{"formula": "gaseous ReBr4⁻", "case": "quintet, anion of: rhenium tetrabromide", "xc": "ωB97X-D3(BJ)", "distance from central Re to ligand Br [Å]": 2.469, "Br-Re-Br bond angle (min.) [°]": 92, "maximum Br-Re-Br angle [°]": 161}
{"formula": "gaseous ReBr2⁻", "case": "quintet, anion of: rhenium dibromide", "xc": "ωB97X-D3(BJ)", "distance from central Re to ligand Br [Å]": 2.455, "Br–Re–Br angle [°]": 180}